ωB97M-V//ωB97X-D3(BJ) predicts that gaseous ZrH⁻ (triplet, anion of: zirconium monohydride) (remark: the singlet is spin-contaminated, so the true gap is probably about twice this) has a S–T gap E<sub>singlet</sub> − E<sub>triplet</sub> (without ZPVE) of 0.29 eV.
r2SCAN+rVV10//rev-vdW-DF2 gives the reaction Ta(CH3)(NH2)Cl2* + H* → Ta(NH2)Cl2* + CH4* on N-terminated ε-TaN(10-11) (remark: the same calculation in rev-vdW-DF2 missed its lab check; a lower path, on which other bonds change too, may exist; a much lower path may exist) a reaction barrier referenced to the separately adsorbed reactants of 1.86 eV.
harmonic transition-state theory on optB88-vdW//rev-vdW-DF2 gives the Al(CH<sub>3</sub>)<sub>3</sub>Cl* + ScCl<sub>2</sub>* → Al(CH<sub>3</sub>)<sub>2</sub>Cl* + Sc(CH<sub>3</sub>)Cl<sub>2</sub>* step on the (111) surface of Al<sub>3</sub>Sc with mixed Al/Sc termination (remark: the same calculation in rev-vdW-DF2 missed its lab check on barriers; the saddle is only one stage's, and another may be higher; DFT didn't follow the whole path) a log10 of the site-normalized backward rate constant in s⁻¹ at unit coverages, 300 °C of 6.2.
HSE06 ΔSCF on r2SCAN geometries gives an In atom (neighbours O at 2.11, 2.13, 2.14, 2.18, 2.22 and 2.28 Å; nearest metal In at 3.16 Å; 2.71 Å from the defect) at interstitial H (charge +1; as a hydroxyl; nearest metals In at 2.4 Å, Ga at 2.7 Å, In at 2.7 Å, In at 2.8 Å and In at 2.9 Å) in amorphous In-Ga mixed oxide with a molar In-to-Ga ratio of 3:1 (remark: not checked against measurements; a learned potential made the glass; without the cell's charged background, about 0.2 eV higher per unit of positive charge) a ΔBE(In 3d) relative to the In mean in the defect-free film of -0.08 eV.